compound & symmetry & method & theoretical E_g (direct) [eV] & theoretical SOC-corrected band gap [eV] \\
\hline
B3AsP2 & P3m1 & HSE06 & 3.25 & 1.47 \\